Calculated properties

Ba2P (R-3m, rhombohedral) | DFT (r2SCAN) (remark: the magnetic order is undecided) | net spin moment 0.29 μB per atom
Ta3Ru8Sn5 (R-3m) | DFT (r2SCAN) | net spin moment 0.18 μB per atom
Nd3Fe5O12 garnet | r²SCAN+U (remark: 4f moments left out) | net spin moment 0.25 μB per atom
Mg2ZnO3 (Pnma) | HSEsol | net spin moment 0.00 μB per atom
Ba2Bi2O5 (P21/m, monoclinic) | r²SCAN+U | net spin moment 0.00 μB per atom
mercury(II) telluride (HgTe) (P3221, trigonal) | r²SCAN+rVV10 | net spin moment 0.00 μB per atom
bismuth sulphide (Bi2S3) (R-3m, rhombohedral) | r²SCAN+rVV10 | net spin moment 0.00 μB per atom
LiAlSi2As4 (Pmn21, orthorhombic) | DFT (r2SCAN) | net spin moment 0.00 μB per atom
CaHf2O5 (Cmcm, orthorhombic) | DFT (r2SCAN) | net spin moment 0.00 μB per atom
Li2BaGeS4 (I-42m) | PBE0 | net spin moment 0.00 μB per atom
hafnium nitride bromide (HfNBr) (Pmmn, orthorhombic) | DFT (r2SCAN) | net spin moment 0.00 μB per atom
SmNiGa (Pnma, orthorhombic) | DFT (r2SCAN) (remark: 4f moments left out) | net spin moment 0.00 μB per atom
BaCaLa6Sc4Mg4Ge8H6 (P4mm, tetragonal) | DFT (r2SCAN) | net spin moment 0.00 μB per atom
LuNi (Pm-3m, cubic) | DFT (r2SCAN) | net spin moment 0.00 μB per atom
Hf2Ti4N5 (C2/m, monoclinic) | DFT (r2SCAN) | net spin moment 0.00 μB per atom
delafossite LuAgO2 | DFT (r2SCAN) | net spin moment 0.00 μB per atom
Ge4As2Te7 (R-3m, rhombohedral) | r²SCAN+rVV10 | net spin moment 0.00 μB per atom
Ba5Bi2Te2 (R3, rhombohedral) | r²SCAN+rVV10 | net spin moment 0.00 μB per atom
Sc4GeTe4 (C2/m) | r²SCAN+rVV10 | net spin moment 0.00 μB per atom
NiAs-type vanadium monotelluride (P63/mmc, hexagonal) | r²SCAN+rVV10 | net spin moment 0.00 μB per atom
LiCd2AlS4 (Pmn21, orthorhombic) | r²SCAN+rVV10 | net spin moment 0.00 μB per atom
Cr2B3 (Cmcm) | DFT (r2SCAN) | net spin moment 0.00 μB per atom
MoB2O6 (Pmn21, orthorhombic) | r²SCAN+U+rVV10 | net spin moment 0.00 μB per atom
Ba2AgReO6 (Fm-3m, cubic) | DFT (r2SCAN) | net spin moment 0.00 μB per atom
InSn4Sb (P3m1, trigonal) | DFT-PBEsol | net spin moment 0.00 μB per atom
BaPdCu (Imma, orthorhombic) | r²SCAN+rVV10 | net spin moment 0.00 μB per atom
Ca3Ag2Sn2P4 (P-3m1) | r²SCAN+rVV10 | net spin moment 0.00 μB per atom
BaLa26HfAs26 (Pm-3m, cubic) | r²SCAN+rVV10 | net spin moment 0.00 μB per atom
LiLaPd6B (P42/mmc, tetragonal) | DFT (r2SCAN) | net spin moment 0.00 μB per atom
Ti2In2O (P-3m1, trigonal) | r²SCAN+rVV10 | net spin moment 0.00 μB per atom
Sr2BiNiO6 (P21/c, monoclinic) | DFT (r2SCAN) | net spin moment 0.10 μB per atom
AuSc15Ge8Se32 (C2/m, monoclinic) | r²SCANh | net spin moment 0.00 μB per atom